Task: estimate the DFT-r2SCAN result for tetragonal B2Fe3 [P4/mbm, #127].
Answer: density of electronic states g(E) within roughly 0.4 eV on either side of the Fermi level 0.396 states/eV per atom, spin polarization around the Fermi energy -29.39 % and largest local magnetic moment (spin contribution) 2.732 μ_B

Q: What does r2SCAN+SOC give for Sc substituting for Ti (12-fold site) in Ti5Co2 [P-1] (1 in 20)?
A: The density of electronic states g(E) within roughly 0.4 eV on either side of the Fermi level is 0.919 states/eV per atom.

Q: What does DFT-PBEsol give for tetragonal Mo2TaTi [P4mm, #99]?
A: The density of electronic states g(E) within roughly 0.4 eV on either side of the Fermi level is 0.999 states/eV per atom.

Task: estimate the DFT-r2SCAN result for rhombohedral In3Mg2S8V [R-3m, #166] (remark: doubtful: the run may have ended in a false, metastable or unconverged electronic or spin state).
Answer: density of electronic states g(E) within roughly 0.4 eV on either side of the Fermi level 0.224 states/eV per atom, spin polarization around the Fermi energy 99.53 % and largest local magnetic moment (spin contribution) 1.903 μ_B